Computed values

| Compound | Symmetry | Method | Electron effective mass mn* (density of states) [mₑ] | Effective density of states in the conduction band at 300 K [cm^-3] | CB1–CB2 separation [eV] | Hole effective mass mp* [mₑ] | m*_DOS,h [mₑ] | Valence band effective density of states Nv at 300 K [cm^-3] |
|---|---|---|---|---|---|---|---|---|
| IrP3O9 | Cc | r2SCAN | 6.4 | 4.1e+20 | 0.00 | 9.6 | 9.0 | 6.8e+20 |
| K2AgNbS4 | Fddd | r²SCAN+rVV10 | 1.8 | 6.3e+19 | 0.01 | 1.4 | 2.5 | 1e+20 |